{"formula": "HfNbO3N", "sg": "P-1", "xc": "r²SCAN", "net magnetization [Bohr magnetons per atom]": 0.00}
{"formula": "N5Ta4Ti", "sg": "P-62m", "xc": "r²SCAN", "calculated electronic band gap [eV]": 0.00}
{"formula": "Br2IZr", "sg": "C2", "xc": "r2SCAN+rVV10", "ΔE_f [eV per atom]": -1.39}
{"formula": "IrReRu2", "sg": "Cmcm", "xc": "r²SCAN", "rigidity modulus [GPa]": 229, "E-modulus [GPa]": 570}
{"formula": "Ag2NaTe2", "sg": "P-3m1", "xc": "r²SCAN", "ΔE_f [eV per atom]": -0.39}
{"formula": "La6O13Zn4", "sg": "Ima2", "xc": "r2SCAN+U", "net magnetization [Bohr magnetons per atom]": 0.00}
{"formula": "HfNbO6Y", "sg": "P2/c", "xc": "r²SCAN", "net magnetization [Bohr magnetons per atom]": 0.00}
{"formula": "Ge2K2O5", "sg": "P2_1/c", "xc": "r²SCAN", "density [g/cm³]": 3.18, "formation energy ΔE_cp relative to the most competing phases [meV/atom]": 27, "cohesive energy [eV per atom]": 4.53}
{"formula": "Cu8Cd3AlSn3MoSe12S4", "sg": "Pm", "xc": "r²SCAN", "ΔE_f [eV per atom]": -0.46}
{"formula": "AlNi2Si", "sg": "P4/mmm", "xc": "r²SCAN", "density [g/cm³]": 6.35, "formation energy ΔE_cp relative to the most competing phases [meV/atom]": 49, "cohesive energy [eV per atom]": 4.93, "DOS at the Fermi level [per eV per atom]": 0.23}
{"formula": "KO3V", "sg": "Pbcm", "xc": "derived from HSE06, and from the study of self-trapping (r2SCAN, with the carrier's self-interaction removed), with any spin-orbit correction", "calculated band gap (including any spin-orbit correction) minus the self-trapped electron level depth [eV]": 2.98}
{"formula": "O4SnTi", "sg": "Cmmm", "xc": "HSE06", "calculated electronic band gap [eV]": 3.47}